First-principles data

Ce3NOSe2 [C2/m, monoclinic]; DFT (r2SCAN); per-atom electron population of the occupied N(2p) states 3.8; N 2p-band center vs. VBM (occupied states) -3.08 eV; per-atom electron population of the occupied Se(4p) states 4.6; Se 4p-band center vs. VBM (occupied states) -3.65 eV